Computed values

We ran ωB97X-D3(BJ) on the product complex of the gas-phase ligand exchange Ni(acac)2 + AlH3 → NiH(acac) + AlH2(acac) (triplet; acac: acetylacetonate) and found that its Hirshfeld charge of the first reactant fragment is 0.09 e and its net spin population on the first reactant fragment is 1.77. When the gas-phase complex formed between MoO₂Br₂ and cyclic NHSiH₂NHSiH₂ before they react to yield MoO₂(NHSiH₂NHSiH₂Br)Br (singlet; second reactant: a molecular model of a silazane ring of two Si; surface modeled: silicon nitride) is calculated with ωB97X-D3(BJ), the Hirshfeld charge of the first reactant fragment is -0.20 e. We ran ωB97X-D3(BJ) on the reactant complex of the gas-phase oxygen transfer RhCl3 + N2O → RhOCl3 + N2 (2S+1 = 1) and found that its Hirshfeld charge of the first reactant fragment is -0.14 e.